Calculated properties

Q: What does PBEsol, at 300 K with vibrations give for tetragonal YbAg4 (I4/m)?
A: The V(300 K) from PBEsol including phonons is 18.99 Å^3/atom.

Task: estimate the DFT-r2SCAN result for NaMg2Se2Cl (Pmc21) (no spin).
Answer: mean atomic volume 27 Å^3/atom

Task: estimate the DFT-PBEsol result for tetragonal Y2AlGe2 (P4/mbm).
Answer: PBEsol orientation-averaged coefficient of linear thermal expansion α at 300 K in the full quasiharmonic approximation 16.3 ppm/°C, fraction of the positive thermal expansion canceled by negative-Grüneisen modes at 300 K (PBEsol) 0.0 % and PBEsol thermal expansion mismatch with 21 × 10⁻⁶/K (average linear coefficient at 300 K) 6.1 ppm/°C

Task: estimate the DFT-r2SCAN result for hexagonal Zr2CdN (P63/mmc).
Answer: net magnetization 0.0 μB/atom

Task: estimate the DFT-r2SCAN result for monoclinic InAlTe3 (Cc).
Answer: theoretical band-gap energy 1.4 eV

Q: What does phonons alone in PBEsol, at 300 K give for tetragonal ordered K0.5Li0.5Bi (P4/mmm)?
A: The electronic mean free path ℓ at T = 300 K is 5.2 nm.

Q: What does DFT-r2SCAN give for orthorhombic Ca3Mg4Si4 (Immm)?
A: The net magnetization is 0.0 μB/atom.

Task: estimate the DFT-r2SCAN result for orthorhombic BaCd2TlBi (Cmcm) (nonmagnetic calculation).
Answer: density 8.14 g/cc, cohesive energy (E_coh) 2.12 eV per atom and total DOS at the Fermi energy 0.317 per eV per atom

Task: estimate the r2SCAN+rVV10 result for tetragonal RbNbO3 (P4mm).
Answer: net magnetization 0.0 μB/atom

Q: What does r2SCAN+rVV10 give for rhombohedral Tl3InCl4 (R-3m)?
A: The density is 6.64 g/cc, the energy above the convex hull of competing phases is 25 meV atom⁻¹ and the cohesive energy (E_coh) is 3.02 eV per atom.

Task: estimate the r2SCAN+rVV10 result for tetragonal Ba2Se2S (I41md).
Answer: density 5.18 g/cc, energy above the convex hull of competing phases 24 meV atom⁻¹ and cohesive energy (E_coh) 4.53 eV per atom

Task: estimate the DFT-r2SCAN result for cubic Li3VSe4 (P-43m).
Answer: conduction-band density of states effective mass 3.748 m_e, electron effective mass in the lightest direction 2.59 m_e, effective electron mass m_n* in the direction of largest mass 2.59 m_e, vertical energy gap from the conduction band edge to the next band up 0.00 eV, hole DOS mass 3.852 m_e and smallest principal effective mass of holes 1.639 m_e